crystal	space group	system	theory	remark	result
BaPbNb2O6	P4/mmm, tetragonal	neutral vacancy on the O sublattice (site 2 of 2), supercell of 30 atoms	RPBE	-	near-Fermi-level density of states (DOS, window half-width ≈ 0.4 eV) 0.320 states/eV per atom
AgMnPO4	P-1	Si substituting for P (site 1 of 2), 1 in 4	TPSS	-	net magnetic moment of the simulation cell (spin only) 19 Bohr magnetons; largest single-site spin moment (m_max) 4.427 Bohr magnetons
AgAl	R-3m	(11-20) surface, 5.8 Å film	PBE+D3(BJ)	-	near-Fermi-level density of states (DOS, window half-width ≈ 0.2 eV) 0.309 states/eV per atom
MgSb2	P21/m, monoclinic	(001) face, 8.4 Å slab	PBEsol	-	calculated band-gap energy 0.00 eV
ordered Ge0.5Si0.5O2	P21, monoclinic	(001) face, 14.1 Å slab	HSE06@PBE	-	calculated band-gap energy 4.84 eV
Fe2CoNi	I-4m2, tetragonal	-	PBE	-	formation energy -0.02 eV/atom
Ga6Te3SeS2	-	neutral Te-on-S antisite in a sheet, supercell of 36 atoms	HSE06	doubtful	ionization potential (IP) 5.68 eV
β-Sn3N4	-	(0001) face, 8.6 Å slab	PBEsol	-	specific surface energy 1.70 J/m^2